DFT results

r2SCAN meta-GGA predicts that triclinic MnPd4Pt2 [No. 1] has a manganese 3d density of states at the Fermi energy per eV per manganese atom of 0.21, a palladium 4d density of states at the Fermi energy per eV per palladium atom of 1.25 and a platinum 5d density of states at the Fermi energy per eV per platinum atom of 1.53.
r2SCAN meta-GGA predicts that rhombohedral Ag6ZnIn [No. 148] has a silver 4d density of states at the Fermi energy per eV per silver atom of 0.041, a zinc 3d density of states at the Fermi energy per eV per zinc atom of 0.006, an indium 5s density of states at the Fermi energy per eV per indium atom of 0.12 and an indium 5p density of states at the Fermi energy per eV per indium atom of 0.57.